formula	space group	case	functional	remark	M_tot per cell [μB]	largest atomic spin magnetic moment [μB]
InGaP2	P3m1	point defect V_P^0 (site 1 of 6), 36-atom cell	PBE+D4	doubtful	0.431	0.101
K5Te3	P-1	Bi substituting for Te (10-fold site), 1 in 12	DFT-r2SCAN	doubtful: the moment doesn't fit the electron count, so bands are partly filled on this k-mesh	2	0.974
SnGeSi2O8	Pm	point defect V_Si^0 (site 2 of 2), 48-atom cell	DFT-PBEsol	doubtful: the moment doesn't fit the electron count, so bands are partly filled on this k-mesh	3.749	0.432
dicesium trisulfide (Cs2S3)	Cmc2_1	point defect As_S (7-fold site), 16.7% As	DFT-PBEsol	-	1	0.211
WMoS2Te2	Cm	point defect Sb_Mo, 1 in 6	r²SCAN+rVV10	-	0.970	0.244
Mo2Se3Te	P3m1	point defect Bi_Mo (next to 6 Se), 1 in 8	DFT-PBE	doubtful: the moment doesn't fit the electron count, so bands are partly filled on this k-mesh	0.636	0.208
Sn3PtSe8	P-3m1	point defect Pt_Sn^0 (site 2 of 2), 36-atom cell	rev-vdW-DF2	doubtful	0.249	0.020
MgCdZn2O4	Amm2	Ag substituting for Cd, 25% Ag	DFT-PBE	-	1	0.278
K4PtGeF12	P-3m1	point defect H_i^0, 36-atom cell	PW91	-	0.995	0.649
CdHg2S3	P3m1	point defect Li_Cd, 1 in 4	DFT-PBE	doubtful	0.302	0.018
Al3GaO6	Cm	point defect Cd_Al (site 3 of 3), 1 in 12	DFT-PBE	-	1	0.231
β-ruthenium tetraphosphide	-	point defect Co_Ru (site 1 of 2), 1 in 6	DFT-r2SCAN	-	1	0.832